DFT results

With DFT-r2SCAN, we obtain for interstitial B at the coincidence interface of Al3Sc(111) with Si-terminated 3C-SiC(111) (one solute per 1.16 nm² of interface, lattice-matched at 4:13 surface cells with a 13.9° twist, mismatch strain of 4.1% and 4.1% taken up by SiC) (remark: not checked against measurements; an idealized interface, with no sites tried inside the SiC) a segregation energy from an interstitial site in bulk Al3Sc (negative if bound) (most stable site) of -1.08 eV.